compound, symmetry, system, functional, remark, result
amorphous TiSi2O6, -, "one HCl molecule, at one cell's lowest site, centred 2.96 Å from the nearest atom of the undisturbed glass, closest contact H to O 2.02 Å", rev-vdW-DF2 on r2SCAN+rVV10 geometries, "not checked against measurements; a learned potential made the glass; for the intact gas, which may also react with the glass", "solution energy (from the free gas, negative if bound) -0.42 eV"
cubic palladium, Fm-3m, "interstitial iodine (I_{i}), I at its most stable position, relative to I2 gas", r2SCAN+rVV10 on rescaled r2SCAN geometries, "not checked against measurements; run without spin, though r2SCAN would give the crystal moments; the small cell strains the interstitial, raising its energy", solution energy (without zero-point energy) 4.13 eV; solution energy (with zero-point energy from r2SCAN) 4.15 eV
hexagonal tantalum nitride, P-62m, "titanium incorporated on the tantalum sublattice (Ti_{Ta}), most stable of the symmetry-inequivalent sites", PBEsol on r2SCAN geometries, not checked against measurements; may not be converged with the cell's size, solution energy (against bulk Ti and bulk Ta) -1.39 eV
trigonal ditantalum nitride, P-31m, interstitial chromium (Cr_{i}), r2SCAN meta-GGA, not checked against measurements; it pushes an atom of N off its site, solution energy (against bulk Cr) 6.50 eV
cubic rhodium aluminide, Pm-3m, "interstitial phosphorus (P_{i}), most stable position, P coordination: 2 Al + 4 Rh, P source: P2(g)", RPBE on rescaled r2SCAN geometries, "not checked against measurements; the small cell strains the interstitial, raising its energy", solution energy (without zero-point energy) 4.44 eV; solution energy (with zero-point energy from r2SCAN) 4.50 eV
an extra Rh atom in silicon-rich hydrogenated amorphous silicon nitride (SiN:H) with 13% H, -, "charge 0, mean over cells' lowest sites", HSE06 on r2SCAN geometries, not checked against measurements; the glass is a bond-switching model, solution energy (against a free Rh atom) -4.16 eV
an extra Ir atom in amorphous SiOCN with 11% H, -, "charge 0, mean over cells' lowest sites", HSE06 on r2SCAN geometries, not checked against measurements; the glass is a bond-switching model, solution energy (against a free Ir atom) -3.85 eV
cubic Mo-Al compound Mo3Al, Pm-3n, silicon incorporated on the molybdenum sublattice (Si_{Mo}), PBEsol on r2SCAN geometries, not checked against measurements, solution energy (against bulk Si and bulk Mo) 0.88 eV
single Ni impurity atom in a borosilicate glass of composition four B to 15 Si, -, "net charge -1, Fermi energy at midgap, cell average over ground-state sites", PBEsol on r2SCAN geometries, not checked against measurements; the glass is a bond-switching model, solution energy (against bulk Ni) 4.58 eV; solution energy (against a free Ni atom) -0.88 eV
an extra Ni atom in amorphous Ta2O5, -, "charge +1, Fermi level at mid-gap, mean over cells' lowest sites", r2SCAN meta-GGA, not checked against measurements; a learned potential made the glass, solution energy (against bulk Ni) 0.23 eV; solution energy (against a free Ni atom) -4.36 eV
an extra Sn atom in amorphous Pd80Si20, -, "relaxed from the largest voids, mean over sites", r2SCAN meta-GGA, not checked against measurements; a learned potential made the glass, solution energy (against bulk Sn) -0.62 eV; solution energy at the easiest hop's saddle (against bulk Sn) 0.37 eV
Ti5Si3, P63/mcm, "Os on Ti's site, the lowest of the inequivalent sites", r2SCAN meta-GGA, not checked against measurements, solution energy (against bulk Os and bulk Ti) 0.16 eV